DFT results

tetragonal GaMnNi6 (P4/mmm), -2.4% uniaxial strain along [001]
functional: LDA
magnetic moment: 0.52 μB/atom

cubic Pu4S3Se (Pm-3m), +0.8% biaxial strain in the (001) plane
functional: r2SCAN
magnetic moment: 2.85 μB/atom

cubic C4Cr3Nb (Pm-3m), -3% biaxial strain in the (001) plane
functional: PBEsol
magnetic moment: 0.26 μB/atom

tetragonal ClPrS (P4/nmm), +3.6% shear strain between [110] and [001]
functional: TASK
magnetic moment: 0.67 μB/atom

monoclinic O8SnV3 (P2)
functional: rMS-RPBEl
magnetic moment: 0.25 μB/atom

trigonal CaCo2MgSi2 (P-3m1), at 9 GPa
functional: vdW-DF2
magnetic moment: 0.10 μB/atom

FeS2I (C2/m), +1.5% biaxial strain in the (001) plane
functional: r2SCAN
magnetic moment: 0.00 μB/atom

Na2IrF6 (P-31m), at 2.5 GPa
functional: PBEsol
magnetic moment: 0.11 μB/atom

P3-NaS2V, -1% uniaxial strain along [11-20]
functional: LDA
remark: not the ground state
magnetic moment: 0.50 μB/atom

tetragonal Au2InTi3 (P4/mmm), at 4 GPa
functional: PBEsol
remark: doubtful
magnetic moment: 0.00 μB/atom

Mo2V2STe7 (P3m1), -0.5% uniaxial strain along [0001]
functional: TASK
magnetic moment: 0.17 μB/atom

rhombohedral Ag2MgMn2O6 (R-3)
functional: MVS
magnetic moment: 0.55 μB/atom

Ti2Cr6C4AsP3 (Cm), on the lattice of Ti2V6C4AsP3
functional: r2SCAN
remark: doubtful
magnetic moment: 0.47 μB/atom

cubic Co2NbPt (Fm-3m)
functional: LAK
magnetic moment: 0.94 μB/atom

orthorhombic B2GeMn2 (Cmmm)
functional: LDA
magnetic moment: 0.18 μB/atom

OsTlBr6 (R-3m)
functional: PBEsol
magnetic moment: 0.00 μB/atom

tetragonal Co2KSe2 (I4/mmm)
functional: PBEsol
magnetic moment: 0.36 μB/atom

trigonal Pt2Se6V (P-3m1)
functional: TM
magnetic moment: 0.14 μB/atom

orthorhombic CoFe4Ni3 (Fmm2)
functional: PBEsol
remark: not the ground state
magnetic moment: 0.00 μB/atom

rhombohedral CuF6La (R-3m)
functional: PBEsol
magnetic moment: 0.25 μB/atom

tetragonal FePd9Zn2 (P4/mmm)
functional: r2SCAN
magnetic moment: 0.41 μB/atom

rhombohedral AgCo (R-3m), -0.8% biaxial strain in the (0001) plane
functional: LDA
magnetic moment: 0.78 μB/atom

VPd5Si (P4/mmm), on the lattice of TiPd5Si
functional: LDA
magnetic moment: 0.19 μB/atom

FeV2Si2 (P4/mbm)
functional: OFR2
magnetic moment: 0.29 μB/atom